alpha-AlF3 (01-12), 5-fold coordinated site, ligand transfer F* + AlCl(CH3)2 → Cl* + AlF(CH3)2, which hands Cl to a top Al atom (originally bonded to 5 F; already with 1 Cl in place of as many F), cell area 1.92 nm²; r2SCAN+rVV10 (remark: other bonds change too; the ligand ends on another atom); Cl-Al distance of the target bond in the product 3.99 Å